Computed values

compound	case	functional	remark	¹⁷O quadrupolar coupling constant C_Q [MHz]	quadrupolar asymmetry
amorphous InGaZnO4 with a low mass density of 5.53 g cm⁻³	O atom (bonded to 2 In and 1 Ga at 1.83 to 2.19 Å), pristine structure from quench run 5	DFT (r2SCAN)	such values missed their lab check; a learned potential made the glass	5.26	0.55